- uranium nitride chloride (UNCl) (P4/nmm): HSEsol maximum local spin moment 1.572 μB
- Nb6FeAs2 (P-62m): PBEsol+DMFT maximum PM-phase persistent d-shell moment 0.201 μB, max. d-shell μ_inst 1.785 μB, mass enhancement factor 1.148
- Co8PdS8 (I4/mmm), nickel-on-cobalt substitution, substituted fraction x = 1/16: HSE06 N(E) within ~0.4 eV of E_F 0.353 states/eV per atom
- YTaGe (P4/nmm): r2SCAN+SOC enthalpy of formation -0.68 eV atom⁻¹
- (11-20)-oriented CaPtP surface (P-6m2), slab thickness = 4.0 Å: r2SCAN+D3(BJ)+SOC (remark: doubtful: it includes the strain energy of another functional's geometry) surface formation energy 1.39 J m⁻²
- CuAuO2 (I4122): r2SCAN+SOC N(E) within ~0.4 eV of E_F 0.460 states/eV per atom
- CaYAgS3 (P21/m), neutral Ca-on-Y antisite, 24-atom cell: HSE06 calculated largest energy gap near the Fermi level 1.773 eV, calculated HOMO-LUMO energy gap ΔE_HL 0.000 eV
- Mo4W2Si3 (C2): r2SCAN cell volume per atom 17.6 Å^3/atom
- Mg3CdSeTe3 (Amm2): HSE06 hole effective mass m_h* harmonically averaged over directions 0.405 m0, alloy formation enthalpy from the Amm2 parent compounds Cd4SeTe3 and Mg4SeTe3 8.614 meV atom⁻¹
- (110)-oriented CuI2Br surface (P21/m), slab thickness = 11.2 Å: r2SCAN+D3(BJ)-ATM surface formation energy 0.24 J m⁻²
- Mg2NiAg (Fm-3m), (110) surface, 4.5 Å film: PBEsol+DMFT calculated electronic band gap 0.00 eV
- CaFeSn3 (I4mm), neutral missing iron atom, 25-atom supercell, referenced to the pure elements: PBEsol energy of formation -0.34 eV
- Fe4Si5Ge3 (C2): PBEsol (remark: doubtful: the gap is so narrow that the bands may be crossed or inverted) calculated electronic band gap 0.14 eV
- CaLaAgTe3 (P21/m): PBEsol softest optical mode frequency at q = 0 (negative if unstable) 35.75 cm⁻¹
- ZrNbW2N4 (P-6m2), neutral tungsten-on-niobium antisite, 32-atom supercell, referenced to the pure elements: HSE06 (remark: doubtful: it includes the strain energy of another functional's geometry) energy of formation 2.89 eV
- TaPd9In2 (I4/mmm): PBEsol enthalpy of formation -0.51 eV atom⁻¹